DFT results

Compound & Space group & Case & Method & Remark & Result \\
\hline
aluminum nitride & - & Os$_{Al}$, charge +3, spin 1, about C3v symmetry, nucleus: N with 4 Al at 1.86 to 1.91 Å, 3.7 Å from the atom with the most spin, mean of 6 alike & hybrid DFT (HSE06) & - & isotropic part of the nitrogen-14 hyperfine tensor 0.65 MHz; ¹⁴N anisotropic hyperfine constant b (A∥ = a + 2b) 0.25 MHz; C$_{Q}$(¹⁴N) 0.12 MHz; η$_{EFG}$ 0.38; local spin population from Voronoi analysis 0.008 electrons; integrated s spin density inside the atomic PAW sphere 0.001 electrons \\
wurtzite GaN & P63mc & Be on Ga's site next to In on Ga's site, charge 0, spin 1/2, about C1 symmetry, nucleus: N with 3 Ga at 1.94 Å, with the most spin & r2SCAN on HSE06 geometries & in a test radical the isotropic part was over 25% off the all-electron value & isotropic part of the nitrogen-14 hyperfine tensor 51.6 MHz; ¹⁴N anisotropic hyperfine constant b (A∥ = a + 2b) 34.3 MHz \\